Simulation summary

crystal & system & method & remark & ε$_{vert}$(0→-1) − E$_{VBM}$(a-InGaZn$_{4}$O$_{7}$) [eV] & E$_{rel}$ (q: 0 → -1, after the vertical transition) [eV] & ε$_{vert}$(-1→0) − E$_{VBM}$(a-InGaZn$_{4}$O$_{7}$) [eV] & E$_{rel}$ (q: -1 → 0, after the vertical transition) [eV] & mass-weighted displacement ΔQ between charge states 0 and -1 [amu^½ Å] \\
\hline
near-interfacial H_i defect in an a-HfO$_{2}$/a-InGaZn$_{4}$O$_{7}$ stack & z = 3.4 Å into a-InGaZn$_{4}$O$_{7}$ (z = 0 at interface 1), nearest bonded atoms 1 O at q = +1 and 2 Zn at q = -1 & hybrid DFT (HSE06) & one site in one model; a metastable level; a charge may be bound only by the small cell; this method missed its lab check; includes rebonding & 2.72 & 1.34 & 0.43 & 0.95 & 6.5 \\